Br₂Pb (space group P6₃mc), neutral vacancy on the Br sublattice (site 1 of 2), cell size N_atoms = 24 by rev-vdW-DF2 (remark: doubtful: the moment doesn't fit the electron count, so bands are partly filled on this k-mesh) -> net spin magnetization integrated over the cell 0.780 Bohr magnetons, maximum local spin moment 0.074 Bohr magnetons
ordered Mg₀.₅Zn₀.₅O (space group P3m1), Ag substitutional on Mg (site 2 of 2), 1 out of 8 by PBE -> net spin magnetization integrated over the cell 1 Bohr magnetons, maximum local spin moment 0.317 Bohr magnetons